{"compound": "zirconium mononitride (ZrN)", "space_group": "Fm-3m", "system": "interstitial Na (Na_{i}) diffusion", "method": "RPBE on r2SCAN geometries", "remark": "not checked against measurements", "migration energy for three-dimensional diffusion [eV]": 1.13, "formation energy of the highest transition state for Na migration, referenced to bulk Na [eV]": 9.90}
{"compound": "molybdenum disilicide (MoSi2)", "space_group": "I4/mmm", "system": "vacancy-mediated migration of Pt, on the Mo sublattice, in a pair with one Mo vacancy", "method": "RPBE on r2SCAN geometries", "remark": "not checked against measurements; an upper bound; activation energies built on it missed their lab check", "in-plane migration barrier, (001) plane [eV]": 5.77, "upper bound on the barrier to 3D long-range migration, E_m [eV]": 6.58, "highest saddle-point energy for solute jumps, relative to the most stable solute–vacancy pair [eV]": 4.39}
{"compound": "bixbyite In2O3", "space_group": "Ia-3", "system": "Al migration by the interstitial mechanism, path: the lowest for long-range travel, charge +3", "method": "HSE", "remark": "not checked against measurements", "E_m [eV]": 1.74, "volume of migration, defined as +∂E_m/∂p [Å^3]": -3.6, "lowest slope of migration energy vs. tensile biaxial strain in the (001) plane among hop orientations [meV/%]": -17, "rate of change of the diffusion barrier with equibiaxial tensile strain in the (001) plane, highest value over orientations [meV/%]": 67, "minimum strain derivative of the migration barrier over orientations, uniaxial stress along [110] (tensile strain positive) [meV/%]": -47, "maximum strain derivative of the migration barrier over orientations, uniaxial stress along [110] (tensile strain positive) [meV/%]": 92}
{"compound": "diffusion of the Si self-interstitial along the coincidence interface of tetragonal MoSi2(110) with N-terminated WC-type TaN(0001)", "system": "matched at 4:9 surface cells, rotated by 0.1°, TaN strained by 2.8% and 2.5%", "method": "r²SCAN", "remark": "this method missed its lab check; an idealized interface", "migration energy along [-111] [eV]": 1.40, "in-plane hopping barrier perpendicular to [-111] [eV]": 1.40, "migration barrier along the easiest direction, referenced to bulk [eV]": 0.98, "migration barrier in the easiest direction minus the bulk's, plus the segregation energy [eV]": -5.66}